Calculated properties

Compound; Functional; Remark; Log10 of an upper bound on the high-pressure rate constant in s⁻¹ (200 °C); Log10 of an upper bound on the high-pressure rate constant in s⁻¹ (300 °C); Log10 of an upper bound on the high-pressure rate constant in s⁻¹ (400 °C)
gas-phase reaction WO2(NEtMe)2 → WO2(NEtMe) + NEtMe; a collision-limit estimate on r²SCAN-D4//PBE0-D3(BJ); not checked against measurements; -18.1; -11.4; -6.7